Computed values

At the hybrid DFT (HSE06) level, La$_{2}$Ag$_{2}$As$_{3}$ in C2/m shows a theoretical least direct gap of 0.48 eV, a theoretical band gap with spin-orbit coupling of 0.35 eV and a theoretical least direct gap with spin-orbit coupling of 0.46 eV.
According to hybrid DFT (HSE06), Fr$_{2}$PuBr$_{6}$ in P$\bar{3}$m1 has a theoretical least direct gap of 2.17 eV.
According to DFT (r2SCAN), NaCoSeS in R3m has a theoretical least direct gap of 1.20 eV.
According to hybrid DFT (HSE06), tokyoite (Ba$_{2}$MnV$_{2}$O$_{8}$(OH)) has a theoretical least direct gap of 2.42 eV.
At the hybrid DFT (HSE06) level, C$_{13}$H$_{20}$BNO$_{2}$ in P$\bar{1}$ shows a theoretical least direct gap of 5.07 eV and a theoretical band gap with spin-orbit coupling of 5.07 eV.
At the hybrid DFT (HSE06) level, Hg3Tl2S2 in Cmmm shows a theoretical least direct gap of 1.09 eV, a theoretical band gap with spin-orbit coupling of 0.55 eV and a theoretical least direct gap with spin-orbit coupling of 1.02 eV.
According to hybrid DFT (HSE06), Tb5DyN6 in C2/m (remark: 4f levels left out) has a theoretical least direct gap of 1.18 eV.
According to DFT (r2SCAN), Y2ScAlS6 in R3 has a theoretical least direct gap of 2.54 eV.
At the hybrid DFT (HSE06) level, La$_{3}$FeGaS$_{7}$ in P6$_{3}$ shows a theoretical least direct gap of 2.93 eV.
At the hybrid DFT (HSE06) level, RbTiSe$_{2}$S in P$\bar{1}$ shows a theoretical least direct gap of 1.39 eV and a theoretical band gap with spin-orbit coupling of 1.34 eV.
At the hybrid DFT (HSE06) level, CoMnFe(PO4)3 in Pm shows a theoretical least direct gap of 2.34 eV.
According to hybrid DFT (HSE06), K$_{4}$VCl$_{6}$ in P4/mnc has a theoretical least direct gap of 4.32 eV.